{"formula": "Sb3O4F", "sg": "Cc", "xc": "HSE06", "calculated least direct gap [eV]": 3.81, "calculated band gap with spin-orbit coupling [eV]": 3.62, "calculated least direct gap with spin-orbit coupling [eV]": 3.77}
{"formula": "C13H10Cl2N2PdS", "sg": "P-1", "xc": "r2SCAN+SOC", "valence spin splitting [meV]": 0.00, "valence spin splitting coefficient α [eV Å]": 0.00, "conduction spin splitting [meV]": 0.00, "conduction spin splitting coefficient α [eV Å]": 0.00}
{"formula": "LaSBr", "sg": "P21/c", "xc": "r2SCAN+SOC", "r2SCAN gap with the coupling [eV]": 3.05}
{"formula": "Rb3Na2NpF9", "sg": "P-3m1", "xc": "r²SCAN", "electron density of states mass [m_e]": 27, "effective density of conduction states at 300 K [per cm³]": 3.4e+21, "distance to the next conduction band of its spin [eV]": 0.23, "hole density of states mass [m_e]": 40, "effective density of valence states at 300 K [per cm³]": 6.3e+21, "distance to the next valence band of its spin [eV]": 0.00}
{"formula": "BaCa3Mg8", "sg": "R3m", "xc": "r²SCAN", "resistivity times mean free path along worst axis [×10⁻¹⁶ Ω m²]": 20.4}
{"formula": "Ag2AuNpCl8", "sg": "P-1", "xc": "HSE06", "calculated least direct gap [eV]": 1.66}
{"formula": "CrFeRh2", "sg": "I-4m2", "xc": "r²SCAN", "mean Bader basin volume (Cr) [Å³]": 10.3, "mean Bader basin volume (Fe) [Å³]": 11.1, "mean Bader basin volume (Rh) [Å³]": 16.2}
{"formula": "CaPdAuSn", "sg": "F-43m", "xc": "r²SCAN", "mean Bader charge (Ca) [e]": 1.38, "mean Bader charge (Pd) [e]": -0.68, "mean Bader charge (Au) [e]": -0.95, "mean Bader charge (Sn) [e]": 0.25}
{"formula": "Ba3Rh4In2", "sg": "C2/m", "xc": "r²SCAN", "elastic constant (C46) [GPa]": 0.9}
{"formula": "SrMgAu2Ge2", "sg": "P-3m1", "xc": "r²SCAN", "width of hyperbolic range [eV]": 0.00, "mean interband ε2 from 800 to 2500 nm": 21}
{"formula": "GaGeSe3", "sg": "P-31m", "xc": "r2SCAN+rVV10 shifted to the HSE06 gap", "refractive index at long wavelengths": 3.07, "electronic permittivity": 9.40, "refractive index at 589 nm": 3.65, "birefringence at long wavelengths": 0.521, "birefringence at 589 nm": 0.770, "onset of direct absorption at 1 per μm [eV]": 1.88}
{"formula": "Y2IrSi3", "sg": "Fmmm", "xc": "r²SCAN", "states at Fermi level with spin-orbit coupling [per eV per atom]": 0.28, "cohesive energy with spin-orbit coupling [eV/atom]": 5.75}